Crystal & Space group & System & Functional & Remark & sum of Hf atomic spin populations [electrons] & sum of N atomic spin populations [electrons] & sum of O atomic spin populations [electrons] \\
\hline
orthorhombic hafnia & Pca2$_{1}$ & N–vacancy complex (NO–VO), defect charge 0, S = 1/2, O positions (3 × Hf, d$_{avg}$ = 2.10 Å) and (4 × Hf, d$_{avg}$ = 2.18 Å), ~C1 point symmetry & PBEsol on HSE06 geometries & the electron may be partly the host's own & 0.62 & 0.06 & 0.32 \\